First-principles data

| crystal | case | theory | density of states within about 0.2 eV of the Fermi energy [states/eV per atom] | Fermi velocity averaged over the Fermi surface [10⁵ m/s] | strain energy [meV atom⁻¹] | uniaxial normal stress (compression negative) [GPa] |
|---|---|---|---|---|---|---|
| delta′-NbN | uniaxial strain ε = -0.75% along [11̄00] | PBEsol | 0.203 | 4.684 | 0.943 | -3.954 |